a-InGaZnO$_{4}$, Ga atom (bonded to 4 O; 2.69 Å from the defect) at interstitial H (charge -1; as H on metal; nearest metals Ga at 1.8 Å, In at 1.9 Å, Ga at 2.7 Å, Zn at 3.0 Å and In at 3.1 Å); LAK on r2SCAN geometries (remark: such values missed their lab check; a learned potential made the glass; usually not the lowest form at this charge; the sign means little, as η is near 1); C_Q(⁷¹Ga) 19.2 MHz
a-Ga$_{2}$O$_{3}$, Ga atom (bonded to 4 O; 2.52 Å from the defect) at interstitial H (charge -1; as a hydroxyl; nearest metals Ga at 2.5 Å, Ga at 2.5 Å, Ga at 2.6 Å, Ga at 2.7 Å and Ga at 2.7 Å); DFT-r2SCAN (remark: such values missed their lab check; a learned potential made the glass; metals trap two of the electrons, and in HSE06 such forms are almost never as stable as charge +1; includes a lasting rearrangement of the glass; the sign means little, as η is near 1); C_Q(⁷¹Ga) 20.1 MHz; EFG asymmetry parameter η 0.94
amorphous In-Ga-Zn-O (In:Ga:Zn = 1:2:1), Ga atom (neighbours O at 1.84, 1.84 and 1.86 Å; H at 1.66 Å; nearest metal In at 3.01 Å; 1.66 Å from the defect) at an O vacancy holding one H (charge +1; as H on metal; the missing O was bonded to 1 In, 1 Ga and 1 Zn; nearest metals Ga at 1.8 Å, In at 2.1 Å, Zn at 2.5 Å, Ga at 2.8 Å and Zn at 3.4 Å); LAK on r2SCAN geometries (remark: such values missed their lab check; a learned potential made the glass); C_Q(⁷¹Ga) 13.2 MHz; EFG asymmetry parameter η 0.59
amorphous In-Ga-Zn-O (In:Ga:Zn = 2:3:1), Ga atom (bonded to 5 O; 3.43 Å from the defect) at an O vacancy (charge +2; the missing O was bonded to 1 In and 2 Ga; nearest metals Ga at 2.2 Å, In at 2.3 Å, Ga at 2.4 Å, Ga at 3.4 Å and Zn at 3.5 Å); LAK on r2SCAN geometries (remark: such values missed their lab check; a learned potential made the glass); C_Q(⁷¹Ga) -18.7 MHz
amorphous In-Ga-Zn-O (In:Ga:Zn = 1:3:6), Ga atom (bonded to 4 O; 3.86 Å from the defect) at an O vacancy holding one H (charge +1; as H on metal; the missing O was bonded to 1 Ga and 3 Zn; nearest metals Ga at 1.7 Å, Zn at 2.1 Å, Zn at 2.4 Å, Zn at 2.8 Å and Zn at 3.3 Å); LAK on r2SCAN geometries (remark: such values missed their lab check; a learned potential made the glass); C_Q(⁷¹Ga) 15.7 MHz
amorphous In-Ga-Zn-O (In:Ga:Zn = 2:1:3), Ga atom (bonded to 4 O; 3.63 Å from the defect) at interstitial H (charge -1; as H on metal; nearest metals Zn at 1.6 Å, Zn at 1.9 Å, Zn at 2.8 Å, Zn at 3.0 Å and In at 3.1 Å); DFT-r2SCAN (remark: such values missed their lab check; a learned potential made the glass; the structure isn't a minimum in HSE06; usually not the lowest form at this charge); C_Q(⁷¹Ga) 16.2 MHz; EFG asymmetry parameter η 0.51
amorphous In-Ga-Zn oxide (In:Ga:Zn = 3:1:2), Ga atom (bonded to 6 O at 1.97 to 2.04 Å), defect-free, quenched sample 3; r2SCAN with semicore states (remark: such values missed their lab check; a learned potential made the glass); C_Q(⁷¹Ga) -7.4 MHz
amorphous In-Ga-Zn-O (In:Ga:Zn = 1:3:2), Ga atom (bonded to 4 O at 1.81 to 1.87 Å), quenched, defect-free, sample ID 7; HSE06 on r2SCAN geometries (remark: such values missed their lab check; a learned potential made the glass; the sign means little, as η is near 1); C_Q(⁷¹Ga) -14.4 MHz
amorphous In-Ga mixed oxide with a molar In-to-Ga ratio of 3:1, Ga atom (with a share of the trapped electrons; neighbours O at 1.86, 1.88 and 1.89 Å; nearest metal In at 2.74 Å; 1.31 Å from the defect) at an O vacancy holding one H (charge -1; as H on metal; the missing O was bonded to 3 In and 1 Ga; nearest metals Ga at 1.3 Å, In at 1.7 Å, In at 2.6 Å, In at 2.6 Å and In at 3.7 Å); HSE06 on r2SCAN geometries (remark: such values missed their lab check; a learned potential made the glass; metals trap two of the electrons, and in HSE06 such forms are almost never as stable as charge +1); C_Q(⁷¹Ga) 36.4 MHz; EFG asymmetry parameter η 0.34
amorphous In-Ga mixed oxide with a molar In-to-Ga ratio of 1:1, Ga atom (bonded to 4 O; 3.60 Å from the defect) at an O vacancy holding one H (charge +1; as H on metal; the missing O was bonded to 2 In and 1 Ga; nearest metals Ga at 1.7 Å, In at 2.1 Å, In at 2.8 Å, Ga at 3.1 Å and Ga at 3.2 Å); HSE06 on r2SCAN geometries (remark: such values missed their lab check; a learned potential made the glass); C_Q(⁷¹Ga) -20.5 MHz
amorphous In-Ga-Zn-O (In:Ga:Zn = 4:1:1), Ga atom (bonded to 5 O; 3.41 Å from the defect) at an O vacancy holding one H (charge -1; as H on metal; the missing O was bonded to 2 In and 2 Ga; nearest metals Ga at 1.8 Å, Ga at 2.2 Å, In at 2.3 Å, In at 2.3 Å and Ga at 3.4 Å); LAK on r2SCAN geometries (remark: such values missed their lab check; a learned potential made the glass; the structure isn't a minimum in HSE06; it may ionize in a larger cell; metals trap two of the electrons, and in HSE06 such forms are almost never as stable as charge +1); C_Q(⁷¹Ga) 14.5 MHz
amorphous In-Ga-Zn-O (In:Ga:Zn = 1:1:2), Ga atom (bonded to 4 O; 3.16 Å from the defect) at interstitial H (charge +1; as a hydroxyl; nearest metals Ga at 2.4 Å, Zn at 2.6 Å, Zn at 2.8 Å, Ga at 2.8 Å and In at 3.0 Å); LAK on r2SCAN geometries (remark: such values missed their lab check; a learned potential made the glass); C_Q(⁷¹Ga) -18.3 MHz